DFT results

Compound & Symmetry & Case & Theory & Remark & Result \\
\hline
KNa2VO4 & I-42m & at 7.5 GPa & HSE06 & - & volume 13.3 Å³ per atom \\
intermetallic HfNbSn & I4mm & - & PBEsol & - & minimum optical phonon frequency ω_min at the Γ point (imaginary modes negative) 148.0 cm^-1; basal-plane ρe-ph at room temperature 59.01 μΩ·cm; phonon-limited resistivity along the c axis at room temperature 38.15 μΩ·cm; electron-phonon coupling constant λ 0.472; conduction-electron mean free path at room temperature 3.286 nm \\
2H-WSe2 & - & sheared by +3% between the [11-20] and [0001] axes & PET-OMat-S+D3(BJ) (machine-learned potential) & - & E_strain 0.897 meV/atom; shear stress σs 0.455 GPa \\
intermetallic Fe3Zn & P-6m2 & - & r2SCAN & - & minimum optical phonon frequency ω_min at the Γ point (imaginary modes negative) 104.5 cm^-1 \\
MgZrIrIn & F-43m & -3% uniaxial strain along [110] & PBEsol & without LO-TO splitting & highest optical phonon frequency at Γ 304 cm^-1 \\
BaSrZnO2Br2 & Cm & - & MS-PBEl & - & electron band mass 0.42 m0 \\
CsO2F2 & C2/m & - & HSE06 & doubtful: it relaxed to a cell whose proportions differ from the given one's by over 8% & theoretical band gap 0.00 eV \\
intermetallic W2RuAg & Cmmm & - & HISS & - & theoretical band gap 0.00 eV \\